Calculated properties

Crystal, Space group, System, Functional, Remark, Result
ZrAu2, I4/mmm, -, r²SCAN+rVV10, -, density of states within about 0.2 eV of the Fermi energy 0.538 states/eV per atom; mean Fermi speed 2.599 10⁵ m/s
Ir3Co, Pm-3m, -, LDA+SOC, -, density of states within about 0.2 eV of the Fermi energy 1.358 states/eV per atom
Sn4SiGe3, "Pmm2, no. 25", -, PBEsol, -, density of states within about 0.2 eV of the Fermi energy 0.131 states/eV per atom
Ga2CuRh3, "P-3m1, no. 164", -, r²SCAN, -, density of states within about 0.2 eV of the Fermi energy 0.471 states/eV per atom
TiV2SiC4, "P3m1, no. 156", [0001] axis strained uniaxially by +0.75%, LDA, -, density of states within about 0.2 eV of the Fermi energy 0.526 states/eV per atom; strain energy per atom 0.503 meV/atom; longitudinal stress in uniaxial tension (+) or compression (−) 1.856 GPa
Sn3CoMn2, "Cmmm, no. 65", -, PBEsol+SOC, doubtful: the result may owe much to the strain of another method's geometry, density of states within about 0.2 eV of the Fermi energy 0.938 states/eV per atom; largest on-site spin moment 2.555 μB
Co2LuGe2, "I4/mmm, no. 139", [001] axis strained uniaxially by +1.5%, PBEsol, -, density of states within about 0.2 eV of the Fermi energy 0.542 states/eV per atom; strain energy per atom 1.397 meV/atom; longitudinal stress in uniaxial tension (+) or compression (−) 2.395 GPa
Au5Mn, "P-62m, no. 189", -, LDA (VWN), -, density of states within about 0.2 eV of the Fermi energy 0.453 states/eV per atom; spin polarization around the Fermi energy -31.72 %; largest on-site spin moment 4.031 μB